Task: estimate the MACE-MPA-0 (machine-learned potential) result for Pb2CrMoO8 (I-4m2).
Answer: min. optical phonon freq. at Γ (imag. as negative) 12.31 cm^-1

Q: What does GGA-PBEsol give for antifluorite K2O (Fm-3m)?
A: The min. optical phonon freq. at Γ (imag. as negative) is 155.7 cm^-1, the average ε∞ is 3.204, the zero-frequency electronic refractive index (directional average) is 1.790 and the birefringence (ne − no) is 0.000.

Task: estimate the SevenNet-l3i5 (machine-learned potential) result for BaSrNb2O6 (P4/mmm).
Answer: min. optical phonon freq. at Γ (imag. as negative) 58.81 cm^-1

Task: estimate the PET-MAD-S 1.6 (machine-learned potential) result for ordered AlP0.2As0.8 (R3m).
Answer: min. optical phonon freq. at Γ (imag. as negative) 53.48 cm^-1

Q: What does PET-OMAD-S (machine-learned potential) give for willemite-II silicon nitride (I-43d) (uniaxial strain ∥ [111]: +2%, transverse dimensions constant)?
A: The min. optical phonon freq. at Γ (imag. as negative) is 263.5 cm^-1.

Task: estimate the GGA-PBEsol result for Mg5ZnO6 (P31m).
Answer: min. optical phonon freq. at Γ (imag. as negative) 152.6 cm^-1, average ε∞ 3.211, zero-frequency electronic refractive index (directional average) 1.792 and birefringence (ne − no) 0.027

Task: estimate the DFT-LDA result for BaCdPF (P4/nmm) (ε_biax = +3% in the (001) plane).
Answer: min. optical phonon freq. at Γ (imag. as negative) 59.54 cm^-1

Q: What does EAM (force field) give for TiPt3Al8 (C222) (remark: doubtful: it relaxed to a cell whose proportions differ from the given one's by over 8%)?
A: The min. optical phonon freq. at Γ (imag. as negative) is -69.55 cm^-1.

Task: estimate the GGA-PBE result for chalcopyrite ZnGeAs2 (I-42d) (-1% uniaxial strain along [001]).
Answer: min. optical phonon freq. at Γ (imag. as negative) 65.81 cm^-1

Q: What does r²SCAN give for an isolated sheet of MoTeSe?
A: The min. optical phonon freq. at Γ (imag. as negative) is 87.86 cm^-1.

Q: What does SevenNet-0 (machine-learned potential) give for Hf2Ru2AsP (P-6)?
A: The min. optical phonon freq. at Γ (imag. as negative) is 34.77 cm^-1.

Task: estimate the GGA-PBEsol result for NaTl-type lithium aluminide (ε_biax = +1% in the (111) plane).
Answer: min. optical phonon freq. at Γ (imag. as negative) 261.5 cm^-1

Task: estimate the r²SCAN result for zinc-blende HgSe (F-43m) (+2.4% biaxial strain in the (111) plane).
Answer: min. optical phonon freq. at Γ (imag. as negative) 105.0 cm^-1

Task: estimate the GGA-PBE result for ordered PbSe0.25S0.75 (Pm-3m) ((001)-plane biaxial strain: +2.4%, cell clamped out of plane).
Answer: min. optical phonon freq. at Γ (imag. as negative) -70.51 cm^-1

Task: estimate the GGA-PBEsol result for CuNi3 (Pm-3m) (at 6 GPa).
Answer: min. optical phonon freq. at Γ (imag. as negative) 217.5 cm^-1

Task: estimate the revTPSS result for In2PAs (P-4m2) (+2.4% biaxial strain in the (001) plane).
Answer: min. optical phonon freq. at Γ (imag. as negative) 52.42 cm^-1